compound  symmetry  method  calculated max. energy gap near EF [eV]  calculated energy gap between occupied and unoccupied states [eV]
MgHg2ZnS4  P3m1  DD-r2SCANH  1.681  1.681